DFT results

crystal  case  theory  remark  result
a-HfO2 (6.7 OH/nm²)  C atom (bonded to 3 H and C; one of 3 alike) of intact adsorbed tBuNH2, surface coverage 0.84 nm⁻²  r2SCAN ΔSCF on r2SCAN+rVV10 geometries  not checked against measurements; one small patch, and a learned potential made the glass  core-level C 1s binding-energy shift (relative to C bonded to 3 H and C in gaseous tBuNH2) -0.83 eV; initial-state part of the C 1s shift (relative to C bonded to 3 H and C in gaseous tBuNH2) 0.39 eV; final-state (screening) part of the C 1s shift (relative to C bonded to 3 H and C in gaseous tBuNH2) -1.22 eV
bare NiSi(010), in the setting Pnma, whose b is the shortest axis  C atom (bonded to 3 H and N; C-N 1.45 Å; one of 8 alike) of intact adsorbed Ta(NMe2)5, coverage 0.44 per nm²  RPBE ΔSCF on r2SCAN+rVV10 geometries  not checked against measurements; the thin slab distorts; the surface is metastable, as it has a lower form; at best metastable, as a reacted form is lower; the hole is probably overscreened in this small cell; a charge-transfer final state, so the main line may lie higher  core-level C 1s binding-energy shift (relative to C bonded to 3 H and N in gaseous Ta(NMe2)5, after adding the adsorbate-free surface's work function) 0.72 eV
clean C54 TiSi2(001) surface  C atom (bonded to 3 H and N; C-N 1.45 Å; one of 4 alike) of intact adsorbed Sn(NMe2)4, surface coverage 0.64 nm⁻²  RPBE ΔSCF on r2SCAN+rVV10 geometries  not checked against measurements; the thin slab distorts; the surface is metastable, as it has a lower form; partly dissociated, with a bond stretched by over 18%; at best metastable, as a reacted form is lower; the hole is probably overscreened in this small cell; a charge-transfer final state, so the main line may lie higher  core-level C 1s binding-energy shift (relative to C bonded to 3 H and N in gaseous Sn(NMe2)4, after adding the adsorbate-free surface's work function) -1.42 eV
bare Rh(111)  C atom (in C8H13Pt; bonded to 3 H and Pt; C-Pt 2.05 Å) of the adsorbed product of the step Pt(MeCp)Me3 → Pt(MeCp)Me2* + Me*, coverage 1.01 per nm²  RPBE ΔSCF on r2SCAN+rVV10 geometries  not checked against measurements; the product may have lower forms; a charge-transfer final state, so the main line may lie higher  core-level C 1s binding-energy shift (relative to C bonded to 3 H and Pt in gaseous Pt(MeCp)Me3, after adding the adsorbate-free surface's work function) -0.88 eV
OCH3-functionalized α-cristobalite SiO2(101) (4.9 groups/nm²)  C atom (in C2H5S; bonded to 2 H, C and S) of reacted EtSH (split into C3H8S (with CH3 from the slab, with no bond to the surface) and H (on O)), surface coverage 0.61 nm⁻²  HSE06 ΔSCF on r2SCAN+rVV10 geometries  not checked against measurements; other products may be lower  core-level C 1s binding-energy shift (relative to C bonded to 2 H, C and S in gaseous EtSH) -1.16 eV
TiO2(101) (anatase, clean surface)  C atom (bonded to 2 H, C and Al, and to Ti of the surface) of intact adsorbed AlEt3, surface coverage 0.86 nm⁻²  r2SCAN ΔSCF on r2SCAN+rVV10 geometries  not checked against measurements; at best metastable, as a reacted form is lower  core-level C 1s binding-energy shift (relative to C bonded to 2 H, C and Al in gaseous AlEt3) -0.61 eV; initial-state part of the C 1s shift (relative to C bonded to 2 H, C and Al in gaseous AlEt3) 1.04 eV; final-state (screening) part of the C 1s shift (relative to C bonded to 2 H, C and Al in gaseous AlEt3) -1.65 eV
bare Mo(110)  C atom (in C5H4; bonded to H and 2 C, and to 2 Mo of the surface; one of 2 alike) of the adsorbed product of the step C5H5* → C5H4* + H* (earlier: Cp is adsorbed alone), coverage 0.89 per nm²  r2SCAN ΔSCF on r2SCAN+rVV10 geometries  not checked against measurements; the product may have lower forms  core-level C 1s binding-energy shift (relative to C bonded to H and 2 C in gaseous CpH, C-C 1.35 to 1.46 Å, after adding the adsorbate-free surface's work function) -1.04 eV; initial-state part of the C 1s shift (relative to C bonded to H and 2 C in gaseous CpH, C-C 1.35 to 1.46 Å, after adding the adsorbate-free surface's work function) 2.12 eV; final-state (screening) part of the C 1s shift (relative to C bonded to H and 2 C in gaseous CpH, C-C 1.35 to 1.46 Å, after adding the adsorbate-free surface's work function) -3.16 eV
structurally distorted (100)-oriented cubic TaN with a bare surface  C atom (bonded to H and 2 C, and to Ta of the surface; C-C 1.47 to 1.57 Å, C-surface Ta 2.28 Å) of intact adsorbed MgCp2, surface coverage 0.65 nm⁻²  PBEsol ΔSCF on r2SCAN+rVV10 geometries  not checked against measurements; the thin slab distorts; the surface is metastable, as it has a lower form; partly dissociated, with a bond stretched by over 18%; the slab is probably too thin, so it may be 0.4 eV off  core-level C 1s binding-energy shift (relative to C bonded to H, 2 C and Mg in gaseous MgCp2, after adding the adsorbate-free surface's work function) -2.52 eV
clean (111) surface of Cu2O  C atom (in C4H10AlO; bonded to 3 H and Al) of reacted AlMe2(OiPr) (split into C4H10AlO (on Cu and O) and CH3 (on O)), surface coverage 0.81 nm⁻²  HSE06 ΔSCF on r2SCAN+rVV10 geometries  not checked against measurements; another termination may be more stable; the surface is metastable, as it has a lower form; includes a rearrangement of the slab; other products may be lower  core-level C 1s binding-energy shift (relative to C bonded to 3 H and Al in gaseous AlMe2(OiPr)) -1.00 eV
clean (100) surface of TiN  C atom (bonded to H and 2 C, and to Ti of the surface) of intact adsorbed (benzene)(1,3-cyclohexadiene)ruthenium, surface coverage 0.86 nm⁻²  PBEsol ΔSCF on r2SCAN+rVV10 geometries  not checked against measurements; partly dissociated, with a bond stretched by over 18%  core-level C 1s binding-energy shift (relative to C bonded to H, 2 C and Ru in gaseous Ru(C6H6)(chd), a mean over 6 such atoms, after adding the adsorbate-free surface's work function) -2.97 eV
clean α-Al2O3(1-102) surface  C atom (bonded to 2 H, C and S) of intact adsorbed EtSH, surface coverage 0.82 nm⁻²  HSE06 ΔSCF on r2SCAN+rVV10 geometries  not checked against measurements; at best metastable, as a reacted form is lower  core-level C 1s binding-energy shift (relative to C bonded to 2 H, C and S in gaseous EtSH) -0.15 eV
bare Cu(100) surface  C atom (in C6H5CoO; bonded to H, 2 C and Co; one of 5 alike) of the adsorbed product of the step CoCp(CO)2 → Co(C5H5)(CO)* + CO*, surface coverage 0.99 nm⁻²  PBEsol ΔSCF on r2SCAN+rVV10 geometries  not checked against measurements; the product may have lower forms  core-level C 1s binding-energy shift (relative to C bonded to H, 2 C and Co in gaseous CoCp(CO)2, after adding the adsorbate-free surface's work function) -1.65 eV